DFT results

S-modified Mo(110) (3.6 S nm⁻² added to the bare surface), recoil ejection of Mo from the surface, kick along the outward normal to the Mo atom, which has 10 Mo-Mo and 1 Mo-S bonds to the surface and lies 1.68 Å below the highest atom, 0.84 nm² cell at 0 K, one trajectory after a recoil of 8.081 eV
functional: r²SCAN molecular dynamics
kinetic energy of the Mo along the normal (at 135.73 fs): 1.11 eV
kinetic energy of the Mo along the normal (at 173.95 fs): 0.76 eV
kinetic energy of the Mo along the normal (at 216.42 fs): 0.59 eV